Computed values

1. Ce-substituted ZrO2 (monoclinic, P21/c) with a Ce cation fraction of 6.25%, lattice-matched to the polar phase's (001) plane under 0% biaxial strain, own minimum-energy orientation, cation disorder from a single Zr30Ce2O64 SQS: LDA (remark: not checked against measurements) smallest of the three pseudocubic lattice parameters 5.043 Å, intermediate pseudocubic lattice constant 5.229 Å, longest pseudocubic axis 5.256 Å
2. tetragonal (P42/nmc) HfO2 with uncompensated vacancies on 1.56% of the O sites, clamped to the polar phase's (111) plane at 0% biaxial strain, in its own lowest orientation, Hf32O63 cell: r²SCAN+rVV10 (remark: not checked against measurements) smallest of the three pseudocubic lattice parameters 5.040 Å, intermediate pseudocubic lattice constant 5.042 Å, longest pseudocubic axis 5.178 Å